According to PBEsol, Ti2W5 (Fmmm) (+0.75% uniaxial strain along [001]) has a largest W–ligand distance in the first coordination shell of 2.752 angstrom and an average transverse strain of -0.217 %.
According to PBE+D3(BJ), MoSe₈W₃ (Pmm2) (-1.5% uniaxial deformation along [010]) has a largest W–ligand distance in the first coordination shell of 2.535 angstrom and an average transverse strain of 0.097 %.
At the r2SCAN level, Nb₂O₈VW (Cmm2) (-1.5% (001) biaxial strain) shows a largest W–ligand distance in the first coordination shell of 2.080 angstrom and an ε_⊥ (normal to the (001) plane) of 1.442 %.
At the PBE+D3(BJ) level, Mo₃Te₈W (Pm) (-1% (001) biaxial strain) shows a largest W–ligand distance in the first coordination shell of 2.837 angstrom and an ε_⊥ (normal to the (001) plane) of 1.226 %.